Zr2RuSi2 in Immm was studied in PBEsol, where its bulk modulus equals 180 GPa.

ordered AlAs0.75Sb0.25 in #160 (in the unit cell of Ga4As3Sb) was studied in AM05, where its calculated smallest direct gap equals 0.762 eV.

Within WC, Y2TeH4 in #166 (remark: doubtful) is found to have a mean electron mass of 0.58 m_e.

Within PBEsol, Ba2MgCrO6 in #139 (in the unit cell of Sr2MgCrO6) is found to have a lowest optical phonon at the zone centre (negative if imaginary) of 141.7 cm⁻¹.